We ran DFT (PBEsol) on GeSi₃ (P3m1, trigonal) (at p = 2 GPa) and found that its atomic volume is 20.3 A^3/atom.